Calculated properties

- W/Ag(111) (single adatom, 1.5% biaxial tensile strain): r2SCAN+rVV10 distance to the nearest Ag atom (at the easiest hop's saddle) 2.69 Å, height above the clean surface's outermost atom (at the easiest hop's saddle) 2.05 Å, Bader charge (at the easiest hop's saddle) 0.24 e, magnitude of its Hirshfeld spin moment (at the easiest hop's saddle) 4.33 μB